First-principles data

Si7C (Amm2, no. 38) (-3% biaxial strain in the (010) plane) was studied in DFT (PBEsol), where its resistivity at 300 K equals 50.3 μΩ cm.
the Ta-Au-Zn compound TaAuZn4 (P6/mmm, no. 191) was studied in r2SCAN meta-GGA, where its resistivity at 300 K equals 22.8 μΩ cm.
Within DFT (PBEsol), hafnium zirconium tin carbide (HfZrSnC) (P-3m1, no. 164) (remark: doubtful) is found to have a resistivity at 300 K of 17.3 μΩ cm.
Within DFT (PBEsol), HfPdNi2Ge2 (P4mm) (+1% biaxial strain in the (001) plane) is found to have a resistivity at 300 K of 64.4 μΩ cm.
Within r2SCAN meta-GGA, the Hf-Pt-Cu compound HfPt2Cu (P4/mmm, no. 123) is found to have a resistivity at 300 K of 25.6 μΩ cm.
the Hf-Pd-Ag compound Hf2Pd3Ag (P4mm, no. 99) was studied in DFT (PBEsol), where its resistivity at 300 K equals 9.4 μΩ cm.
Within DFT (PBEsol), the Mg-Y-Ag-Cu compound MgYAgCu (F-43m, no. 216) (remark: doubtful: two programs disagree under PBEsol) is found to have a resistivity at 300 K of 25.6 μΩ cm.
magnesium cobalt phosphide (MgCo6P4) (P-6m2, no. 187) was studied in r2SCAN meta-GGA, where its resistivity at 300 K equals 63.5 μΩ cm.
Within DFT (PBEsol), the Pt-Rh compound PtRh3 (P4/mmm, no. 123) (on the lattice of PtAu3) is found to have a resistivity at 300 K of 17.8 μΩ cm.
Within DFT (PBEsol), NiCuTe (F-43m) is found to have a resistivity at 300 K of 16.6 μΩ cm.
Within DFT (PBEsol), the Nb-V-Al compound Nb6VAl (Cmmm, no. 65) is found to have a resistivity at 300 K of 63.2 μΩ cm.
the Sr-Mg-La compound SrMg3La2 (P4/mmm, no. 123) was studied in r2SCAN meta-GGA, where its resistivity at 300 K equals 72.7 μΩ cm.
Lu2SiSe (P4/mmm, no. 123) was studied in DFT (PBEsol), where its resistivity at 300 K equals 16.9 μΩ cm.
Hf4CN3 (P-3m1, no. 164) was studied in DFT (PBEsol), where its resistivity at 300 K equals 18.8 μΩ cm.
tantalum tungsten silicide (TaW3Si8) (Pmmm, no. 47) was studied in r2SCAN meta-GGA, where its resistivity at 300 K equals 21.7 μΩ cm.
lanthanum nickel silicide (LaNiSi2) (R-3m, no. 166) was studied in DFT (PBEsol), where its resistivity at 300 K equals 17.9 μΩ cm.
the Ir-Al compound IrAl2 (P-62m, no. 189) was studied in DFT (PBEsol), where its resistivity at 300 K equals 10.3 μΩ cm.
ScSbS (P4/nmm) was studied in DFT (PBEsol), where its resistivity at 300 K equals 12.9 μΩ cm.
Within r2SCAN meta-GGA, the Sc-Ir-In compound Sc3Ir2In (P4/mmm, no. 123) is found to have a resistivity at 300 K of 18.9 μΩ cm.
Ti4Ru3In (P4/mmm) was studied in r2SCAN meta-GGA, where its resistivity at 300 K equals 34.5 μΩ cm.
Nb2Mo2CN3 (P2/m, no. 10) was studied in r2SCAN meta-GGA, where its resistivity at 300 K equals 19.0 μΩ cm.
Within r2SCAN meta-GGA, tantalum niobium titanium nitride (TaNb2TiN4) (P3m1, no. 156) is found to have a resistivity at 300 K of 54.4 μΩ cm.
Sc2NS (P6_3/mmc, no. 194) was studied in r2SCAN meta-GGA, where its resistivity at 300 K equals 27.1 μΩ cm.
In experiments on unstrained AuSn (nickel arsenide structure, P63/mmc), the resistivity is 10 μΩ cm (298 K, approximate). Within r2SCAN meta-GGA, yuanjiangite (AuSn) (+1% uniaxial strain along [11-20], other dimensions held) is found to have a resistivity at 300 K of 12.3 μΩ cm.